| Compound | Symmetry | Case | Method | Remark | DOS near E$_{F}$ (about ±0.2 eV) [states/eV per atom] |
|---|---|---|---|---|---|
| BaNi2P2 | I4/mmm | at 4.5 GPa | r2SCAN+SOC | - | 0.670 |
| hexagonal MoNiAs | P$\bar{6}$2m | - | DFT (LDA) | doubtful: the average over energy may be far from the value at the Fermi level itself, and can even change the other way | 0.827 |